Computed values

r2SCAN+D3(BJ) predicts that Ti_Ta in ferroelectric LiO3Ta in No. 161 (substitution level 1/8) has a total magnetization of the cell of 1 μ_B and a maximum atom-resolved spin moment of 0.137 μ_B. DFT (PBE) gives Ga_Sb^0 (site 2 of 2) in AsGa5P2Sb2 in No. 8 (30 atoms per supercell) a total magnetization of the cell of 0.000 μ_B and a maximum atom-resolved spin moment of 0.000 μ_B. PBE+D3(BJ) gives V_N^0 (next to 1 B) in AlBN2 in No. 156 (36 atoms per supercell) a total magnetization of the cell of 1 μ_B and a maximum atom-resolved spin moment of 0.342 μ_B. DFT (PBE) gives O_i^0 in Cu2GaO4Sc in No. 164 (32 atoms per supercell) (remark: doubtful: the moment doesn't fit the electron count, so bands are partly filled on this k-mesh) a total magnetization of the cell of 0.877 μ_B and a maximum atom-resolved spin moment of 0.172 μ_B. DFT (PBE) gives Pb_Al in AlAsBrCu in No. 24 (-1.6% biaxial strain in the (001) plane (indexed on the ordered cell), 12.5% Pb doping) (remark: doubtful) a total magnetization of the cell of 0.133 μ_B and a maximum atom-resolved spin moment of 0.047 μ_B. HSEsol predicts that Pb_In (4-fold site) in TlSe-type InTe (substitution level 1/16) (remark: doubtful) has a total magnetization of the cell of 1 μ_B. DFT-LDA gives Bi substituting for S (site 2 of 2) in Zn3SSeTe in P3m1 (1 in 6) (remark: doubtful: the moment doesn't fit the electron count, so bands are partly filled on this k-mesh) a total magnetization of the cell of 0.851 μ_B and a maximum atom-resolved spin moment of 0.417 μ_B. PBE0 gives Ge_In in InSb in No. 156 (substitution level 1/18) a total magnetization of the cell of 1 μ_B and a maximum atom-resolved spin moment of 0.036 μ_B. DFT (PBEsol) predicts that P_O (next to 3 Mg and 3 Zn) in MgO2Zn in No. 12 (substitution level 1/16) has a total magnetization of the cell of 0.999 μ_B and a maximum atom-resolved spin moment of 0.205 μ_B. DFT (PBEsol) gives a neutral As vacancy (site 3 of 4) in GaAl4PAs4 in R3m (40-atom cell) (remark: doubtful: the moment doesn't fit the electron count, so bands are partly filled on this k-mesh) a total magnetization of the cell of 0.776 μ_B and a maximum atom-resolved spin moment of 0.049 μ_B. revPBE predicts that N substituting for O (site 4 of 6) in Mg3CdZn2O6 in P3m1 (1 in 18) (remark: doubtful) has a total magnetization of the cell of 0.332 μ_B and a maximum atom-resolved spin moment of 0.159 μ_B. DFT (PBEsol) predicts that F_S (next to 3 Hf) in HfS2Se2Sn in No. 156 (substitution level 1/8) (remark: doubtful) has a total magnetization of the cell of 0.215 μ_B and a maximum atom-resolved spin moment of 0.058 μ_B. DFT (PBEsol) gives V_Br^0 in BrCs2I in No. 139 (biaxial ε_∥ = -0.8% on (001), 32 atoms/cell) a total magnetization of the cell of 1 μ_B and a maximum atom-resolved spin moment of 0.005 μ_B. LDA+U predicts that a neutral N vacancy (site 8 of 8) in Al3V3N8 in Pm (28-atom cell) has a total magnetization of the cell of 1.001 μ_B and a maximum atom-resolved spin moment of 0.581 μ_B. DFT (PBE) gives Ti_i^0 in BaO3Ti in No. 35 (biaxial ε_∥ = +2.4% on (110), 30 atoms/cell) (remark: doubtful: the moment doesn't fit the electron count, so bands are partly filled on this k-mesh) a total magnetization of the cell of 2.439 μ_B and a maximum atom-resolved spin moment of 0.838 μ_B. DFT (PBE) gives Ge substituting for Al (next to 1 As and 3 Sb) in Al3Sb2As in P3m1 (1 in 12) (remark: doubtful: the moment doesn't fit the electron count, so bands are partly filled on this k-mesh) a total magnetization of the cell of 0.554 μ_B and a maximum atom-resolved spin moment of 0.054 μ_B.